Q: What does PET-OMat-S (machine-learned potential) give for trigonal YZr₃Al₈ (P3m1, No. 156)?
A: The lowest q = 0 optical phonon frequency ν_opt (minus sign if imaginary) is 116.2 cm-1.

Q: What does r2SCAN+D4 give for cubic Rb₂CaZnF₆ (Fm3̄m, No. 225)?
A: The lowest q = 0 optical phonon frequency ν_opt (minus sign if imaginary) is 73.18 cm-1, the ε∞ (isotropic average) is 2.218, the long-wavelength index of refraction (isotropic average) is 1.489 and the optical anisotropy Δn (ne − no) is 0.000.

Q: What does DFT-r2SCAN give for Hf2Pd (I4/mcm)?
A: The crystallographic density Dx is 13.14 g cm⁻³, the average nearest-neighbor distance is 2.779 Å, the lattice parameter a is 6.607 Å, the c-axis length is 5.367 Å and the average of the 10 shortest interatomic distances from the Pd site is 2.798 Å.

Q: What does HSE12s give for hexagonal LuIr (P6₃/mmc, No. 194) (ε_[0001] = -2.4%, uniaxial)?
A: The calculated band-gap energy is 0.00 eV.

Task: estimate the HISS result for rhombohedral PbSnTe₂ (R3m, No. 160) (ε_[11̄00] = +1.2%, uniaxial).
Answer: lowest q = 0 optical phonon frequency ν_opt (minus sign if imaginary) 39.52 cm-1

Task: estimate the DFT-HSE06 result for hexagonal Zr₂ZnAgIn₂ (P6̄m2, No. 187) (remark: doubtful: the cell and its end members may not have kept one structure).
Answer: mixing enthalpy with respect to P63/mmc ZrAgIn and P63/mmc ZrZnIn 0.476 meV atom⁻¹

Q: What does OFR2 give for rhombohedral perovskite LaCuO₃ (ε_[112̄0] = +2.4%, uniaxial)?
A: The D(E) averaged from about 0.2 eV below to about 0.2 eV above EF is 0.270 states/eV per atom.

Q: What does DSH give for monoclinic Be₂Sn₂PAs₃ (C2, No. 5)?
A: The calculated band-gap energy is 1.44 eV.